We ran LDA (VWN) on CrHfPt6 in P4/mmm and found that its density of states within about 0.2 eV of the Fermi level is 1.002 states/eV per atom, its spin polarisation near the Fermi level is 58.59 % and its largest spin moment on one atom is 2.817 μB.
When rhombohedral SiAl2C in R-3m is calculated with vdW-DF3-opt2, the density of states within about 0.2 eV of the Fermi level is 0.184 states/eV per atom and the mean Fermi velocity is 10.74 10⁵ m/s.
We ran LDA on cubic Hg4FeHf in F-43m and found that its density of states within about 0.2 eV of the Fermi level is 0.710 states/eV per atom, its spin polarisation near the Fermi level is -11.86 % and its largest spin moment on one atom is 2.666 μB.
When orthorhombic Al5AuMoNb in Pmm2 is calculated with r2SCAN+D3(BJ)+SOC, the density of states within about 0.2 eV of the Fermi level is 0.315 states/eV per atom.
When tetragonal Al3AgPr in I4mm is calculated with TM (remark: doubtful: the cell isn't fully relaxed), the density of states within about 0.2 eV of the Fermi level is 1.532 states/eV per atom, the spin polarisation near the Fermi level is 77.03 % and the largest spin moment on one atom is 2.078 μB.
We ran MS0 on hexagonal CuFeSr2P2 in P-6m2 (remark: not the ground state; doubtful: the cell isn't fully relaxed) and found that its density of states within about 0.2 eV of the Fermi level is 0.421 states/eV per atom, its spin polarisation near the Fermi level is -29.81 % and its largest spin moment on one atom is 2.837 μB.
In experiments on CoAl (Pm-3m), the Young's modulus is 300 GPa (B2, 250 K). When B2 CoAl in Pm-3m is calculated with r2SCAN, the density of states within about 0.2 eV of the Fermi level is 0.382 states/eV per atom, the mean Fermi velocity is 2.850 10⁵ m/s, the shear modulus (Hill average) is 132.4 GPa, the Young's modulus (Hill average) is 325.1 GPa, the elastic constant C11 is 328.3 GPa and the elastic constant C12 is 134.1 GPa.
We ran HSE06 on orthorhombic CuNiPtSc in Pmmm and found that its density of states within about 0.2 eV of the Fermi level is 0.178 states/eV per atom and its mean Fermi velocity is 5.886 10⁵ m/s.
We ran M06-SX on monoclinic Cu5Ag3 in P2/m (remark: doubtful: the k-mesh, or the interpolation on it, may be too coarse) and found that its density of states within about 0.2 eV of the Fermi level is 0.196 states/eV per atom.
We ran vdW-DF-C09 on RhSn2 in Fm-3m and found that its density of states within about 0.2 eV of the Fermi level is 0.414 states/eV per atom, its mean Fermi velocity is 7.980 10⁵ m/s, its shear modulus (Hill average) is 31.55 GPa, its Young's modulus (Hill average) is 86.28 GPa, its elastic constant C11 is 157.6 GPa and its elastic constant C12 is 83.90 GPa.
We ran vdW-DF2 on AgInS2 in R-3m (at 16 GPa) and found that its density of states within about 0.2 eV of the Fermi level is 0.169 states/eV per atom and its mean Fermi velocity is 3.156 10⁵ m/s.
When rhombohedral YCaSeS in R3m is calculated with optB86b-vdW, the density of states within about 0.2 eV of the Fermi level is 0.354 states/eV per atom and the mean Fermi velocity is 6.155 10⁵ m/s.
We ran r2SCAN+rVV10 on tetragonal VNbN in P4/nmm and found that its density of states within about 0.2 eV of the Fermi level is 0.452 states/eV per atom.
When Fe4Co3Pt in I4/mmm is calculated with BEEF-vdW, the density of states within about 0.2 eV of the Fermi level is 0.800 states/eV per atom, the spin polarisation near the Fermi level is -67.64 % and the largest spin moment on one atom is 2.744 μB.
When tetragonal HgZr4Hf in P4/mmm is calculated with WC, the density of states within about 0.2 eV of the Fermi level is 1.071 states/eV per atom.
We ran r2SCAN-L on tetragonal Co5USi3 in P4/mmm ((001) in-plane biaxial strain of +0.75%) and found that its density of states within about 0.2 eV of the Fermi level is 0.612 states/eV per atom, its spin polarisation near the Fermi level is 33.77 % and its largest spin moment on one atom is 1.915 μB.